At the HSE06@PBE level, InGaSeTe (Cm) shows a calculated minimum direct energy gap of 0.821 eV.

At the PBE level, FeCoB2 (Amm2) shows a volume per atom of 8 Å^3/atom.

At the MACE-MPA-0 (machine-learned potential) level, Mo2W(0001) surface (P-3m1) (10.9 Å slab) shows a surface energy γ of 3.3 J/m^2.

At the PBE+D3(BJ) level, a two-dimensional structure of MoTaS4 (Pm) (2 monolayers) shows an average nearest-neighbor distance ⟨d_NN⟩ of 2.423 Å, a vertical distance between the top and bottom atoms of 9.054 Å and an average interlayer spacing of 5.912 Å.

According to r2SCAN, SnPb8SiGe2 (I4/mmm) has a calculated energy gap of 0.0 eV.

At the PBE level, ordered W0.5Mo0.5(100) surface (Cmmm) (9.5 Å slab) shows an average nearest-neighbor distance ⟨d_NN⟩ of 2.664 Å, a distance between the top and bottom atomic planes of the slab of 7.639 Å and a shortest nearest-neighbor distance of 2.632 Å.

According to PBE+D3, Ga2InAs3 (Imm2) (remark: doubtful: the gap is so narrow that the bands may be crossed or inverted) has a calculated minimum direct energy gap of 0.088 eV.

At the revPBE level, LuCoTeSe (P3m1) shows a density of states within about 0.2 eV of the Fermi energy of 0.718 states/eV per atom and an average electron speed at the Fermi level of 3.266 10⁵ m/s.